Simulation summary

compound  space group  system  functional  remark  isotropic ²⁹Si hyperfine coupling a [MHz]  axial ²⁹Si hyperfine coupling b (A∥ = a + 2b) [MHz]
3C-CSi  #216  Mn replacing Si, 3C polytype, charge 0, spin 3/2, about Cs symmetry, nucleus: Si with 4 C at 1.87 to 1.89 Å, 3.12 Å from the atom with the most spin, mean of 2 alike  DFT-HSE06  the isotropic part lacks core polarization  -14.7  -1.04